Bi2Mg2Sr [#12], (1 0 0) surface plane, 9.8 Å thin film by PBEsol+D3(BJ) (remark: doubtful: it includes the strain energy of another functional's geometry) → γ_surf 0.93 J/m^2